Computed values

Within PBEsol, monoclinic Li$_{2}$NiBr$_{5}$ (Cm) (under biaxial strain of +1.6% in the (010) plane) is found to have a computed band gap of 0.18 eV.
Within PBEsol, orthorhombic LaLuAl$_{2}$O$_{6}$ (Imm2) (remark: doubtful) is found to have a hole mass (harmonic mean over directions) of 0.996 m_e.